- K₂InGaS₄ [Pc, no. 7]: DFT (PBEsol) E_form -0.97 eV per atom
- Ni8BC3 [P422]: PET-OMat-S (machine-learned potential) E_form 0.28 eV per atom
- Y3IrCu2Al3 [P-62m]: AM05 E_form -0.56 eV per atom
- Ga₃AlAs₂Sb₂ [Amm2, no. 38]: HSE06 hybrid DFT E_form -0.35 eV per atom